First-principles data

With HSE06, we obtain for platinum on the silicon site in α-quartz silica (spin-polarized, total moment 1 μB at charge state -1 and 0 μB at charge state -2, not the lowest-energy structure but a metastable one at charge state -2) a ΔQ (-1/-2) of 3.10 amu^½ Å and a largest shift in atomic position between the relaxed -1 and -2 charge states of 0.32 Å.

Calculations on Cl on O's site in amorphous In-Ga-Zn oxide (In:Ga:Zn = 1:3:6) (at an O site originally bonded to Zn at 1.93 Å, Zn at 1.98 Å, Zn at 2.00 Å, Zn at 2.11 Å) with DD-PBE0 (remark: a learned potential made the glass; not checked against measurements; one site in one model) yield a reaction energy ΔE for V_O (charge 0) + ½Cl2 → filled site (charge +1) with EF at the conduction band minimum (negative if favourable) of -2.00 eV and a reaction energy ΔE for V_O (charge +2) + ½Cl2 → filled site (charge +1) with EF at the conduction band minimum (negative if favourable) of -4.03 eV.

With LAK on r²SCAN geometries, we obtain for a Ga atom (bonded to 4 O; 3.43 Å from the defect) at an O vacancy (charge 0; the missing O was bonded to 4 Ga; nearest metals Ga at 1.5 Å, Ga at 1.8 Å, Ga at 2.3 Å, Ga at 2.3 Å and Ga at 3.4 Å) in non-crystalline Ga2O3 (remark: such values missed their lab check; a learned potential made the glass) a ⁷¹Ga C_Q of -22.6 MHz.

Calculations on gaseous WO(OMe)2⁺ (doublet, cation of: dimethoxooxotungsten) with ωB97X-D3(BJ) yield a Hirshfeld charge on W of 1.05 e, a Hirshfeld (stockholder) charge of the terminal O directly attached to the central W of -0.24 e, a Hirshfeld charge on each methoxy ligand of 0.10 e, a Hirshfeld spin population ρ_spin(W) of 0.98, an unpaired spin population on the terminal O of the central W from Hirshfeld analysis of 0.00 and a net Hirshfeld spin per methoxy fragment of 0.01.